{"formula": "Sn(NMe2)4 adsorbed on bare Mo(110)", "case": "coverage 0.89 per nm², intact", "xc": "r2SCAN+rVV10", "remark": "at best metastable, as a reacted form is lower in r2SCAN+rVV10", "shortest bond from adsorbate Sn to surface Mo [Å]": 2.91, "shortest bond from adsorbate N to surface Mo [Å]": 2.22, "largest change in Sn-N bond length on adsorption [Å]": 0.273, "largest change in C-H bond length on adsorption [Å]": 0.040, "largest change in C-N bond length on adsorption [Å]": -0.010}